Q: What does DFT (PBEsol) give for Nb$_{2}$Co$_{2}$GaSb (niobium cobalt gallium antimonide) (#122)?
A: The V/N is 16 Å³/atom.

Q: What does DFT (PBEsol) give for SnGe$_{6}$S$_{2}$Se$_{5}$ (#12)?
A: The V/N is 21 Å³/atom.

Q: What does DFT (PBEsol) give for Ti3Co3Al2 (R32)?
A: The V/N is 13 Å³/atom.

Task: estimate the r2SCAN meta-GGA result for ZrAg$_{3}$S$_{4}$ (zirconium silver sulfide) (#215).
Answer: V/N 28 Å³/atom